Simulation summary

Task: estimate the r2SCAN+rVV10 result for Rb2PbHg2Te4 [C2/m, no. 12].
Answer: closest Hg–Te contact distance 2.76 angstrom, closest Pb–Te contact distance 3.26 angstrom and closest Rb–Te contact distance 3.73 angstrom

Task: estimate the r2SCAN result for K2TlCuF6 [Fm-3m, no. 225].
Answer: closest Cu–F contact distance 1.98 angstrom, closest Tl–F contact distance 2.35 angstrom and closest K–F contact distance 3.06 angstrom

Task: estimate the r2SCAN result for Cu2SiSe3 [Imm2, no. 44].
Answer: closest Si–Se contact distance 2.26 angstrom and closest Cu–Se contact distance 2.38 angstrom

Task: estimate the r2SCAN result for Y4Ir3Ga [Pmm2, no. 25].
Answer: closest Ir–Ga contact distance 2.55 angstrom, nearest-neighbour spacing d(Ir–Ir) 2.73 angstrom and closest Y–Ir contact distance 2.85 angstrom